First-principles data

[DFT (r2SCAN)] trigonal Zr2TiC3 (space group P-3m1, trigonal): elastic shear modulus = 172 GPa, elastic modulus (E) = 415 GPa
[hybrid DFT (HSE06)] ZrGe2O6 (space group P-31m): computed minimum direct band gap = 5.54 eV, ρ = 5.90 g/cm^3, energy relative to competing phases = 30 meV/atom
[DFT (r2SCAN)] tetragonal MnPt4Cu3 (space group I4/mmm, tetragonal): atomic volume = 13.8 Å³ per atom
[r2SCAN+rVV10] orthorhombic Mg2CrN3 (space group Cmc2_1, orthorhombic), neutral N monovacancy: vacancy-induced change in total magnetic moment = 1 μ_B
[DFT (r2SCAN)] tetragonal ScMgCo4B4 (space group P4/mmm, tetragonal): lowest formation energy of an A_B + B_A antisite defect pair = -0.16 eV
[DFT (r2SCAN)] triclinic AgZn16Si15O48 (space group P1, triclinic): atomic volume = 11.1 Å³ per atom
[DFT (r2SCAN)] cubic KPd2 (space group Fd-3m, cubic): bulk modulus K = 73 GPa
[DFT (r2SCAN)] (021) monoclinic Pd5Te6 surface (space group C2/m, monoclinic): E_vac − E_F = 4.71 eV
[rev-vdW-DF2] AgCuSe4 (space group P212121): ρ = 5.96 g/cm^3, energy relative to competing phases = 93 meV/atom
[hybrid DFT (HSE06)] tetragonal LaBiOSe2 (space group P4/nmm, tetragonal): computed energy band gap = 1.02 eV
[DFT (r2SCAN)] LaPd2Cu (space group Pnma), (001) surface: E_surf = 1.22 J/m^2
[DFT (r2SCAN)] triclinic Ge8Se7S (space group P-1, triclinic): high-frequency dielectric constant ε_∞ (r2SCAN) = 12.39
[r2SCAN+rVV10, against HSE06's band edges] InAsS4 (space group I-4), Sn on In's site: donor CTL below the CB minimum = 0.92 eV, defect acceptor level above the valence band edge = 2.01 eV, depth of the defect's deepest level from the nearer band edge = 0.92 eV
[DFT (r2SCAN)] triclinic MnIn8(PF6)7F6 (space group P1, triclinic): atomic volume = 14.9 Å³ per atom
[r2SCAN+rVV10] tetragonal MgHf4N5 (space group I4/m, tetragonal): bulk modulus K = 263 GPa
[DFT (r2SCAN)] monoclinic Ag16Be7PdGe8S32 (space group C2, monoclinic): ρ = 4.55 g/cm^3, energy relative to competing phases = 21 meV/atom, E_coh per atom = 3.65 eV atom⁻¹